We ran G0W0@r²SCAN on ordered Mg₀.₇₅Zn₀.₂₅O [Pm-3m, #221] (start: r²SCAN) and found that its smallest vertical quasi-particle gap at the G₀W₀ level with an r²SCAN reference is 6.37 eV and its minimum direct gap minus fundamental gap from G0W0 on top of r2SCAN is 1.28 eV.